DFT results

* α-cristobalite SiO2(101) with a surface NH2 density of 4.9 nm⁻², etch step (*O)3Si(NH2) + HF(g) → (*O)3SiF + NH3(g) (HF replacing NH2), 1.63 nm² surface cell: transition-state theory on rev-vdW-DF2//r²SCAN+rVV10 (remark: r2SCAN+rVV10 missed its lab check on barriers; the surface is metastable, as it has a lower form) log10 of the rate of crossing the barrier in s⁻¹ (from the gas at 1 Torr, per free site, 250 °C) -0.1, log10 of the rate of crossing the barrier in s⁻¹ (from the gas at 1 Torr, per free site, 600 °C) 0.8, log10 of the rate constant of crossing the barrier in s⁻¹ (from the adsorbed state, 25 °C) -2.0, log10 of the rate constant of crossing the barrier in s⁻¹ (from the adsorbed state, 250 °C) 4.1, log10 of the rate constant of crossing the barrier in s⁻¹ (from the adsorbed state, 600 °C) 7.4